According to r²SCAN, EuSO4 [F-43m, cubic] has a total magnetic moment per atom of 1.17 Bohr magnetons per atom.

At the r²SCAN level, CuNi2O3 [Cmcm, orthorhombic] shows a total magnetic moment per atom of 0.00 Bohr magnetons per atom.

According to GGA-PBE, Ta2MoCo3 [R-3m] has a total magnetic moment per atom of 0.00 Bohr magnetons per atom.

At the r²SCAN level, Sr2Co2NiSi5 [P4mm, tetragonal] (remark: the magnetic order is undecided) shows a total magnetic moment per atom of 0.00 Bohr magnetons per atom.

According to HSEsol, CsPd2Se2 [R-3m, rhombohedral] has a total magnetic moment per atom of 0.00 Bohr magnetons per atom.

At the GGA-PBE level, Y5Sb3 [P6_3/mcm, hexagonal] shows a total magnetic moment per atom of 0.04 Bohr magnetons per atom.

According to r²SCAN, CrMoF6 [Fm-3m] has a total magnetic moment per atom of 0.00 Bohr magnetons per atom.

At the r²SCAN level, BaCu2O2 [C222, orthorhombic] shows a total magnetic moment per atom of 0.00 Bohr magnetons per atom.